Simulation summary

According to PBEsol, rock-salt CaTe in Fm-3m has a c33 of 93.5 GPa, a c44 of 18.7 GPa and a c66 of 18.7 GPa.